With r²SCAN, we obtain for an In atom (with a share of the trapped electrons; neighbours O at 2.09, 2.12, 2.27 and 2.38 Å; nearest metal In at 3.05 Å; 1.94 Å from the defect) at an O vacancy holding one H (charge -1; as H on metal; the missing O was bonded to 4 In; nearest metals In at 1.9 Å, In at 2.2 Å, In at 2.4 Å, In at 2.4 Å and In at 3.4 Å) in non-crystalline In2O3 (remark: such values missed their lab check, which had only other elements; a learned potential made the glass; it may ionize in a larger cell; metals trap two of the electrons, and in HSE06 such forms are almost never as stable as charge +1; includes a lasting rearrangement of the glass; the sign means little, as η is near 1) a quadrupole coupling C_Q of ¹¹⁵In of -191 MHz and a field-gradient asymmetry η of 0.71.
With r²SCAN, we obtain for an In atom (bonded to 5 O and 1 H; to 6 O without the defect; 2.11 Å from the defect) at an O vacancy holding one H (charge +1; as H on metal; the missing O was bonded to 3 In and 1 Zn; nearest metals In at 2.1 Å, In at 2.2 Å, In at 2.5 Å, Zn at 2.7 Å and In at 3.6 Å) in amorphous InZnO_x (In/Zn = 2/1) (remark: such values missed their lab check, which had only other elements; a learned potential made the glass; includes a lasting rearrangement of the glass) a quadrupole coupling C_Q of ¹¹⁵In of 166 MHz and a field-gradient asymmetry η of 0.21.
Calculations on an In atom (bonded to 5 O; 3.83 Å from the defect) at interstitial H (charge -1; as a hydroxyl; nearest metals In at 2.1 Å, In at 2.4 Å, In at 2.4 Å, In at 2.7 Å and In at 2.8 Å) in amorphous InGaO_x (In/Ga = 2/1) with LAK on r2SCAN geometries (remark: such values missed their lab check, which had only other elements; a learned potential made the glass; the structure isn't a minimum in HSE06; it may ionize in a larger cell; metals trap two of the electrons, and in HSE06 such forms are almost never as stable as charge +1; the sign means little, as η is near 1) yield a quadrupole coupling C_Q of ¹¹⁵In of 163 MHz.
Calculations on an In atom (bonded to 6 O; 3.68 Å from the defect) at an O vacancy holding one H (charge +1; as H on metal; the missing O was bonded to 1 In and 2 Zn; nearest metals Zn at 1.8 Å, Zn at 1.9 Å, In at 2.0 Å, In at 3.2 Å and In at 3.7 Å) in amorphous InZnO_x (In/Zn = 5/1) with LAK on r2SCAN geometries (remark: such values missed their lab check, which had only other elements; a learned potential made the glass) yield a quadrupole coupling C_Q of ¹¹⁵In of -228 MHz.